Computed values

Compound & Space group & System & Functional & Computed minimum vertical band gap [eV] \\
\hline
InAlSe3 & C2/m & +1.5% uniaxial strain along [100] & HSE06@PBE & 0.841 \\
Ge5STe4 & Cm & -1.2% biaxial strain in the (001) plane & GW (G0W0 from PBE) & 0.854 \\